Computed values

Ca$_{2}$Ga$_{2}$O$_{5}$ in Ima2, -2% (001) biaxial strain by r²SCAN → first-shell Ca bond distance (max.) 2.566 Å, out-of-plane strain normal to (001) 1.502 %
Ca$_{3}$Ag$_{4}$In$_{2}$ in C2/m, +1.2% axial strain in the [100] direction by r²SCAN → first-shell Ca bond distance (max.) 3.836 Å, avg. transverse strain ε$_{T}$ -0.410 %
BaCaTi2O6 in Amm2, +1.5% biaxial strain in the (010) plane by r²SCAN → first-shell Ca bond distance (max.) 2.952 Å, out-of-plane strain normal to (010) -0.706 %
Ca$_{4}$Bi$_{4}$O$_{8}$IBr$_{3}$ in Cm, -1% (010) biaxial strain by r²SCAN → first-shell Ca bond distance (max.) 2.332 Å, out-of-plane strain normal to (010) 0.440 %
BaCaPb$_{4}$ in Pnma, +4.5% (010) biaxial strain by r²SCAN → first-shell Ca bond distance (max.) 3.979 Å, out-of-plane strain normal to (010) -3.444 %
BaCaSr$_{2}$Zn$_{2}$Bi$_{4}$ in Cm, +1.5% (001) biaxial strain by r²SCAN → first-shell Ca bond distance (max.) 3.409 Å, out-of-plane strain normal to (001) -1.674 %
Ca$_{2}$CuO$_{3}$ (dicalcium cuprate) in Immm by r²SCAN → first-shell Ca bond distance (max.) 2.497 Å
CaCoIn in Pnma, 0.5 GPa by r²SCAN → first-shell Ca bond distance (max.) 3.286 Å, volumetric strain -0.756 %
Ca$_{2}$TaO$_{3}$ in Immm, 4 GPa by r²SCAN → first-shell Ca bond distance (max.) 2.351 Å, volumetric strain -2.284 %
BaCa$_{5}$O$_{6}$ in C2/m, +1.5% (001) biaxial strain by HSE → first-shell Ca bond distance (max.) 2.540 Å, out-of-plane strain normal to (001) -0.868 %
Ca$_{5}$Pt$_{4}$ in C2/m, +1.5% (001) biaxial strain by r²SCAN → first-shell Ca bond distance (max.) 3.271 Å, out-of-plane strain normal to (001) -1.726 %
SrCaPdNiAs$_{4}$ in P1, +1% axial strain in the [100] direction by r²SCAN → first-shell Ca bond distance (max.) 3.483 Å, avg. transverse strain ε$_{T}$ -0.348 %
Ca$_{2}$ScAgS$_{4}$ in P2/m, +2.4% axial strain in the [100] direction by HSE → first-shell Ca bond distance (max.) 2.958 Å, avg. transverse strain ε$_{T}$ -0.633 %
SrCaP$_{4}$ in C2, 2 GPa by r²SCAN → first-shell Ca bond distance (max.) 3.146 Å, volumetric strain -4.409 %
CaPdSn$_{2}$ in Cmcm, 4 GPa by r²SCAN → first-shell Ca bond distance (max.) 3.524 Å, volumetric strain -5.287 %
Ca$_{2}$CuF$_{8}$ in C2/m, +2% (010) biaxial strain by r²SCAN → first-shell Ca bond distance (max.) 2.510 Å, out-of-plane strain normal to (010) -0.913 %